DFT results

tetragonal CaRh4P3 (P4/mmm); r2SCAN; shear modulus 87.6 GPa; Young's modulus 224 GPa; Poisson ratio 0.28; density 7.56 g/cm³; hydrostatic bulk modulus 166 GPa; universal anisotropy index 0.48